TiMo₅IrAg intermetallic (space group Pmm2), Mg_Ag, on 1 of 4 sublattice sites by TM (remark: doubtful: it includes the strain energy of another functional's geometry) → ΔE_sub -0.36 eV
VFe2Pt9 (space group P4/mmm), neutral V-on-Pt antisite (site 1 of 4), 48-atom cell, from the pure elements by SOGGA11 (remark: doubtful: it includes the strain energy of another functional's geometry) → defect formation enthalpy ΔHf -0.84 eV
CdHg₂SeTe₂ (space group C2), Al_Cd, on 1 of 4 sublattice sites by PET-MAD-S 1.6 (machine-learned potential) → ΔE_sub 0.21 eV
PtVMoSe6, neutral Se vacancy (next to 2 Mo and 1 Pt) in a sheet, 27-atom cell, from the pure elements by r2SCAN → defect formation enthalpy ΔHf 1.19 eV
zirconium vanadium germanide (ZrV₂Ge₂) (space group P4/mbm) by PBEsol → average volume per atom 15.4 Å³ per atom
Bi₄STeSe₄ (space group Cm) by r2SCAN+D3(BJ) → average electron effective mass 0.18 m₀
PbS2 (space group Pnnm), (010) surface, 10.5 Å film by r2SCAN → CBM depth below vacuum 3.43 eV
Ti6FeCo (space group C2/m) by vdW-DF → calculated band-gap energy 0.00 eV
ScZr₂Au₆ intermetallic (space group C2/m), (100)-oriented surface, 6.5 Å thick film by PBEsol → electronic density of states near the Fermi level (within about 0.2 eV) 0.760 states/eV per atom
LaY₂ScIn₄ intermetallic (space group R3̄m), (112̄0)-oriented surface, 13.1 Å thick film by HSE06 → calculated band-gap energy 0.00 eV
AmOCl (space group P4/nmm), (100)-oriented surface, 7.9 Å thick film by HSE06 (remark: doubtful) → calculated band-gap energy 2.48 eV
In₅NP₄ (space group Cm), neutral Vac_In (site 2 of 5), 30-atom cell, μi = μi(pure element) by PBEsol → defect formation enthalpy ΔHf 3.84 eV
Ba₄PI₅ (space group P1̄), Te_I (site 3 of 3), on 1 of 15 sublattice sites by optB86b-vdW → net magnetic moment of the simulation cell (spin only) 1.002 μB
Cd₃HgS₂SeTe (space group Amm2) by r2SCAN (remark: doubtful: the gap is so narrow that the bands may be inverted) → average electron effective mass 0.06 m₀
In₇P₃As₄ (space group Imm2), neutral Vac_In (site 4 of 4), 28-atom cell, μi = μi(pure element) by r2SCAN+rVV10 → defect formation enthalpy ΔHf 4.24 eV
Cs₂YbBrCl₃ (space group Immm) by LAK → mixing enthalpy with respect to I4/mmm Cs₂YbCl₄ and I4/mmm Cs₂YbBr₄ 25 meV atom⁻¹
Ga₃Al₃B₂P₈ (space group R3m), Se_P (site 1 of 8), on 1 of 24 sublattice sites by r2SCAN → calculated energy of the lowest unoccupied state relative to the highest occupied state 0.000 eV
Ti₂PdAl₈ intermetallic (space group P4/mmm), Hf_Ti, on 1 of 8 sublattice sites by r2SCAN → electronic density of states near the Fermi level (within about 0.4 eV) 0.440 states/eV per atom
SeS2 (space group P1), Sb substituting for Se (site 1 of 2), 1 in 12 by r2SCAN+D3(BJ) → net magnetic moment of the simulation cell (spin only) 1 μB, max. atomic spin moment ms 0.352 μB
tantalum tungsten sulfide (Ta₂W₃S₁₀) (space group Cm) by vdW-DF-C09 → electronic density of states near the Fermi level (within about 0.4 eV) 0.335 states/eV per atom
WMo₃S₄Se₄ (space group Pmm2), Te_Se (next to 3 Mo), on 1 of 8 sublattice sites by HSE06 → calculated largest spacing between adjacent energy levels near the Fermi level 1.310 eV, calculated energy of the lowest unoccupied state relative to the highest occupied state 1.310 eV
MnPt5 (space group Cmmm), (100) surface, 7.7 Å film by PBEsol → WF 5.35 eV
CaZn₂GaAl intermetallic (space group I4̄m2), (100)-oriented surface, 10.1 Å thick film by r2SCAN+SOC → WF 3.96 eV
CaNbB4 (space group P6/mmm), (11-20) surface, 6.2 Å film by LDA (remark: doubtful: it includes the strain energy of another functional's geometry) → surface formation energy 3.18 J m-2
LaZnAs2 (space group P4/nmm) by r2SCAN (remark: doubtful) → electronic density of states near the Fermi level (within about 0.2 eV) 0.303 states/eV per atom
rubidium thallium bromide (RbTlBr₃) (space group R3̄), Cs_Rb, on 1 of 6 sublattice sites by MS-PBEl → calculated largest spacing between adjacent energy levels near the Fermi level 1.847 eV, calculated energy of the lowest unoccupied state relative to the highest occupied state 0.990 eV
Si₅C (space group Cm) by r2SCAN → electronic density of states near the Fermi level (within about 0.4 eV) 0.043 states/eV per atom
benitoite-type BaSi₄O₉ by TASK → E_onset (α = 10 μm⁻¹) 9.424 eV, optical reflectivity at a wavelength of 589 nm 4.837 %, n(589 nm) 1.564, absorption index k at 589 nm 0.000, n(193 nm) 1.667, absorption index k at 193 nm 0.000
TaNb₂Mo₃ intermetallic (space group P4/mmm) by SevenNet-0 (machine-learned potential) → incompressibility 229 GPa
NbGaF6 (space group Fm-3m) by PBEsol (remark: doubtful) → average electron effective mass 5.80 m₀
ordered MoS₀.₅Te₁.₅ (space group C2/m), 2D form, 3 monolayers by HSE06 → calculated band-gap energy 1.03 eV
B₃N₂P (space group C222), neutral Vac_N (site 3 of 3), 24-atom cell, μi = μi(pure element) by PET-MAD-S 1.6+D3(BJ) (machine-learned potential) → defect formation enthalpy ΔHf 4.30 eV